At the r2SCAN+SOC level, Hf3V2C3N2 (space group I4/mmm) (remark: doubtful: it includes the strain energy of another functional's geometry) shows an E_f of -1.2 eV atom⁻¹. At the PET-MAD-S 1.6 (machine-learned potential) level, Sn4Ge2Se3Te3 (space group P2/m) shows an E_f of -0.2 eV atom⁻¹. According to HSE06, Sn3SSe2Te3 (space group P3m1) (remark: doubtful: it includes the strain energy of another functional's geometry) has an E_f of -0.2 eV atom⁻¹. According to SevenNet-l3i5 (machine-learned potential), Ir2Ag3 (space group R-3m) has an E_f of 0.3 eV atom⁻¹. At the r2SCAN level, CaIrIn (space group Pnma) shows an E_f of -0.5 eV atom⁻¹. According to PBEsol, W4BC (space group P2/c) has an E_f of -0.1 eV atom⁻¹. According to PBEsol, Ba2SrIrSe6 (space group Fm-3m) has an E_f of -1.0 eV atom⁻¹. According to PBEsol, MoNi2Cu (space group P4/mmm) has an E_f of 0.0 eV atom⁻¹. At the MS1 level, TaTcIrAl (space group P-43m) shows an E_f of -0.8 eV atom⁻¹. At the LDA level, Ti6CO2 (space group P-31m) shows an E_f of -1.7 eV atom⁻¹. At the rev-vdW-DF2 level, HfTiSn2S8 (space group P3m1) shows an E_f of -1.0 eV atom⁻¹. According to PET-OMat-S (machine-learned potential), HfTaMn2 (space group I41/amd) has an E_f of -0.2 eV atom⁻¹.